Calculated properties

low-density a-InGaZnO4 (ρ = 4.75 g/cm³), Zn atom (bonded to 4 O; to 5 O without the defect; 3.34 Å from the defect) at interstitial H (charge +1; as a hydroxyl; nearest metals In at 2.6 Å, In at 2.6 Å, In at 3.0 Å, Ga at 3.0 Å and Zn at 3.3 Å) by r2SCAN (remark: not checked against measurements; a learned potential made the glass; without the cell's charged background, about 0.2 eV higher per unit of positive charge; with the core hole its sign may differ) => initial-state ΔBE(Zn 1s) vs. the Zn mean in the defect-free film -0.08 eV, initial-state contribution to the Zn 1s binding energy shift, referenced to the same atom with no defect present 0.35 eV